| crystal | system | functional | remark | result |
|---|---|---|---|---|
| coherently strained Re on Au(100) | 3-ML overlayer | r2SCAN+rVV10 | - | work function 4.90 eV; minimum first-layer–substrate Au distance 2.85 Å; mean Bader charge per first-layer atom 0.27 e; absolute value of the Hirshfeld-projected spin moment per atom, top layer 0.00 Bohr magnetons; d-band center of the topmost atomic layer (E_F = 0) -0.76 eV |
| free pair of neutral germanium and iridium atoms | energy: CM frame, scattering: classical, potential: repulsive part, state: lowest found | scalar-relativistic LDA | not checked against measurements | momentum-transfer cross section at 100 eV 4.52 Å²; momentum-transfer cross section at 300 eV 2.99 Å²; momentum-transfer cross section at 1000 eV 1.70 Å²; momentum-transfer cross section at 3000 eV 0.958 Å² |
| vapor-phase conversion of RhF₆ and Al(CH₃)₂Cl into RhClF₅ and Al(CH₃)₂F by exchange of ligands | - | ωB97X-D3(BJ) | - | Rh–F interatomic distance for the bond that reacts in the first reactant 1.81 Å; Mayer bond order of the reacting Rh-F bond in the first reactant 0.90; q_Hirshfeld(Rh) in the first reactant 1.05 e; d(Al–Cl) of the reacting bond in the second reactant 2.11 Å; Al-Cl Mayer BO (reacting bond, reactant 2) 1.14; Al Hirshfeld charge (reactant 2) 0.58 e |
| non-crystalline InGaZnO₄ carrying 6.9 OH per nm² of surface | O atom (in CH4AlO; bonded to H and Al; accepting an H bond from O) of the adsorbed product of the step O-AlMe2* + H2O → O-AlMe(OH)* + CH4 (earlier: AlMe3 monomer binds at O-H and loses Me as CH4), coverage 0.86 × 10¹⁴ cm⁻² | HSE06 ΔSCF on r2SCAN+rVV10 geometries | not checked against measurements; one small patch, and a learned potential made the glass; the surface is metastable, as it has a lower form; the product may have lower forms | O 1s CLS relative to O coordinated to 2 H in an isolated H₂O molecule -4.29 eV |
| amorphous In-Ga-Zn oxide (In:Ga:Zn = 5:1:3) | O atom (neighbours In at 2.07 Å (which has 5 O), In at 2.09 Å (6 O), In at 2.20 Å (6 O); 3.6 Å from the defect) at an O vacancy (charge 0; the missing O was bonded to 2 In, 1 Ga and 1 Zn; nearest metals In at 1.6 Å, In at 2.0 Å, Zn at 2.5 Å, Ga at 2.8 Å and Zn at 3.6 Å) | r2SCAN with a full core hole | such values missed their lab check; a learned potential made the glass | O K-edge XANES onset shift (same atom, with defect minus without) -0.59 eV; O K-edge XAS centroid shift vs. the same atom in the defect-free structure 0.13 eV |
| amorphous Si3N4 with 4.3 NH2 and 4.3 NH per nm², carrying the product of N-H* + WCl5 → N-WCl4* + HCl | reaction WCl4* + H2 → WHCl3* + HCl, 1.16 nm² cell | ωB97M-V//r2SCAN+rVV10 | not checked against measurements; its edge-sharing tetrahedra may be unusually reactive; one patch of a glass that a learned potential made; the slab has a lower form | ΔE‡ (from the adsorbed state) 1.40 eV; transition-state energy relative to the separated reactants 1.31 eV; ΔE_r for forming the adsorbed products from the non-interacting reactants 0.76 eV; reaction energy to the fully separated products, referenced to the separated reactants 1.10 eV; energy required to desorb the gaseous product 0.34 eV |
| Pbcn ZrO₂ (100) slab in vacuum (8 cation layers) | indexed with a = 5.0 Å, b = 5.6 Å, c = 5.2 Å, no adsorbates | r2SCAN+rVV10 | not checked against measurements; the Pbcn crystal isn't quite a minimum; it may have no barrier to the lower form; only metastable | d_1,2 (cation layers numbered from the surface, mean of both surfaces) 2.208 Å; d_2,3 (cation layers numbered from the surface, mean of both surfaces) 2.615 Å; d_3,4 (cation layers numbered from the surface, mean of both surfaces) 2.376 Å; d_4,5 (cation layers numbered from the surface, mean of both surfaces) 2.594 Å |
| gas-phase reaction Si(CH3)3(N(C(CH3)(NCH3))(CH3)) → Si(CH3)3(NC(CH3)(NCH3)) + CH3 | - | a collision-limit estimate on CCSD(T)//PBE0-D3(BJ) with Lindemann falloff | not checked against measurements; a species has a lower, rearranged form | log10 of an upper bound on the rate constant in s⁻¹ at 300 °C, in 100 Pa of N₂ -10.8 |